Computed values

[r²SCAN+rVV10//rev-vdW-DF2] reaction SiCl* → Cl* + Si* on Ni-terminated δ-Ni2Si(100) (axes b < a < c) precovered with 15.3 Si per nm², supercell area of 1.05 nm² (remark: the same calculation in rev-vdW-DF2 missed its lab check on clean surfaces' barriers; the surface itself rearranges; the barrier may be too high, as the path starts above the reactants' lowest state): activation barrier from the adsorbed reactant = 1.05 eV
[r²SCAN+rVV10//rev-vdW-DF2] CH₃OH(ads) → CH₂OH(ads) + H(ads) on Ir(111) at a PF₃ precoverage of 2.9 nm⁻², supercell area of 1.03 nm² (remark: the same calculation in rev-vdW-DF2 missed its lab check on clean surfaces' barriers): activation barrier from the adsorbed reactant = 0.78 eV, reverse activation barrier from the separately adsorbed products = 1.04 eV, energy of the transition state less that on the clean surface, both relative to the gas = 0.00 eV
[r²SCAN+rVV10//rev-vdW-DF2] the reaction Al(CH3)2(Cp)* → Al(CH3)(Cp)* + CH3* on Al-terminated RuAl(100) (remark: the same calculation in rev-vdW-DF2 missed its lab check; an adsorbate's ring lies on the surface, and has nearly left its metal): activation barrier from the adsorbed reactant = 0.79 eV
[r²SCAN+rVV10//rev-vdW-DF2] elementary step Si₃H₈(ads) → SiH₃SiH₂SiH₂(ads) + H(ads) on CsCl-structured RuSi(110) terminated by both Ru and Si, at CO precoverage of 6.2 nm⁻², supercell area of 0.97 nm² (remark: the same calculation in rev-vdW-DF2 missed its lab check on clean surfaces' barriers; it may split as it lands): activation barrier from the adsorbed reactant = 0.60 eV
[optB88-vdW//rev-vdW-DF2] *MoF₅ → *MoF₄ + *F on Mo(110) predosed with silicon to 10.7 atoms nm⁻², supercell area of 1.12 nm² (remark: the same calculation in rev-vdW-DF2 missed its lab check on clean surfaces' barriers; a ligand has nearly left the adsorbed molecule): activation barrier from the adsorbed reactant = 0.04 eV
[RPBE//rev-vdW-DF2] *RuOF₄ → *RuOF₃ + *F on Ru(0001) predosed with aluminum to 13.8 atoms nm⁻², supercell area of 1.02 nm² (remark: an adsorbed state may be short-lived; it may split as it lands; further bonds break past the saddle): activation barrier from the adsorbed reactant = 0.25 eV
[r²SCAN+rVV10//rev-vdW-DF2] reaction Zr(CH3CH(CH2)CH3)CpCl2* → Zr(CH3C(CH2)CH3)CpCl2* + H* on Al-terminated D023-ZrAl3(110) (remark: the same calculation in rev-vdW-DF2 missed its lab check; the barrier may be too low, as DFT didn't follow the whole path): activation barrier from the adsorbed reactant = 0.54 eV
[r²SCAN+rVV10//rev-vdW-DF2] surface reaction SiH₃N(CH₃)₂_ad → SiH₂N(CH₃)₂_ad + H_ad on Si-terminated TaSi₂(101̄2) in the presence of 6.5 coadsorbed I per nm², supercell area of 1.53 nm² (remark: the same calculation in rev-vdW-DF2 missed its lab check on clean surfaces' barriers; the surface itself rearranges; an adsorbed state may be short-lived; it may split as it lands; the search may have missed a lower arrangement of the layer): activation barrier from the adsorbed reactant = 1.94 eV